First-principles data

Compound  Space group  Method  Remark  Highest-frequency Γ mode without LO–TO splitting [cm-1]
LiAgSn2Te2F2  P-4m2  PET-MAD-S 1.6 (machine-learned potential)  without LO-TO splitting  297
Ag2SnWO6  R3  CHGNet 0.3.0+D3(BJ) (machine-learned potential)  without LO-TO splitting  658
Zn3V2O8  C2/m  DFT-PBEsol  without LO-TO splitting  933
In2BAl5N8  Cm  DFT-r2SCAN  without LO-TO splitting  874
YSc2GaN4  Pmmm  DFT-PBEsol  without LO-TO splitting  608
Hf8GaN4  I4/m  MACE-MPA-0 (machine-learned potential)  without LO-TO splitting  468
Ti3GeN2  P63/mmc  MACE-MPA-0 (machine-learned potential)  without LO-TO splitting  545
Eu2In6Cd  P-3m1  DFT-r2SCAN  without LO-TO splitting  158
VFe6Ni7  P4/mmm  PET-OMat-S (machine-learned potential)  without LO-TO splitting  283
Ca2MgRu2  Immm  DFT-HSE06  without LO-TO splitting  322
SrSbO3  C2/m  MACE-MPA-0 (machine-learned potential)  without LO-TO splitting  620
C3H6N8O  P21/c  PET-OMat-S+D3(BJ) (machine-learned potential)  without LO-TO splitting  3268